Calculated properties

[r²SCAN+rVV10] AlSb(111)B (F-43m) on NiTiO3(0001) (R-3): work of separation (WoS) = 1.69 J/m2, shortest distance across the interface = 1.79 Å, interface dipole potential step ΔV = 0.92 eV
[r2SCAN] film of V2AlC on β-Ga2O3(-201): interfacial energy γ = -1.75 J/m2
[r²SCAN+rVV10 with HSE06 band edges] MgTiO3(10−14)/Co(0001) interface: n-type Schottky barrier height = 1.15 eV
[r²SCAN+rVV10] Ta2O5(110)/Cu(001) interface: interfacial separation = 2.05 Å